DFT results

As2Cu3O8 [P-1], -2.25% [100] uniaxial strain
functional: BEEF-vdW
remark: not the ground state
density of states within about 0.4 eV of the Fermi level: 0.184 states/eV per atom
spin polarisation near the Fermi level: 13.54 %
largest spin moment on one atom: 0.622 μB

AsB2P [P3m1], biaxially strained by -2.4% in the (0001) plane
functional: PBEsol
lattice constant a: 3.194 Å
lattice constant c: 5.445 Å
density: 4.403 g/cm³
mean distance to the nearest neighbour: 1.965 Å
shortest distance from B to its first shell of neighbours: 1.954 Å
longest distance from B to its first shell of neighbours: 2.082 Å

Ge2O6SrZn [R-3]
functional: MACE-MPA-0 (machine-learned potential)
bulk modulus: 106 GPa

C5TaTi4 [I4/m]
functional: PBEsol
volume: 10 Å³/atom

B4NiSc2 [Ibam]
functional: BEEF-vdW
density of states within about 0.4 eV of the Fermi level: 0.461 states/eV per atom

Se8Si3Sn [C2]
functional: HSE06
calculated smallest direct gap: 2.678 eV

Hf4NiPd7Al4 [P-43m]
functional: MACE-MPA-0 (machine-learned potential)
bulk modulus: 145 GPa

Co4RhTi3 [R-3m]
functional: r²SCAN
calculated band gap: 0.0 eV